{"formula": "Ga3In4As4Sb3", "sg": "R3m", "case": "+1% biaxial strain in the (0001) plane", "xc": "SOGGA11", "calculated VBM–CBM gap [eV]": 0.0}
{"formula": "BaGa2Te4", "sg": "Cccm", "xc": "r2SCAN", "calculated VBM–CBM gap [eV]": 0.9}
{"formula": "Ti5Te4", "sg": "I4/m, no. 87", "case": "-2% uniaxial strain along [110]", "xc": "GAM", "calculated VBM–CBM gap [eV]": 0.0}
{"formula": "orthorhombic PbZrO3", "xc": "GW (G0W0 from r²SCAN)", "calculated VBM–CBM gap [eV]": 3.7}
{"formula": "NbOBrI2", "sg": "C2/m, no. 12", "case": "-1% biaxial strain in the (010) plane", "xc": "r²SCAN+D3(BJ)", "calculated VBM–CBM gap [eV]": 0.9}
{"formula": "RbKSrCr2O8", "sg": "R3m", "case": "+4.5% biaxial strain in the (0001) plane", "xc": "DD-PBE0", "calculated VBM–CBM gap [eV]": 6.2}
{"formula": "Co4Ni3Cu", "sg": "P2/m, no. 10", "case": "on the lattice of Co4Ni3Ag", "xc": "PBEsol+DMFT", "calculated VBM–CBM gap [eV]": 0.0}
{"formula": "ScGaMgO4", "sg": "R3m, no. 160", "xc": "HSE06", "calculated VBM–CBM gap [eV]": 5.0}